Simulation summary

DFT-LDA predicts that monoclinic ordered SnS<sub>1.5</sub>Se<sub>0.5</sub> in Cm has a relative energy vs. the Cm ordering with 38% heteroatomic pairs of 4.022 meV atom⁻¹.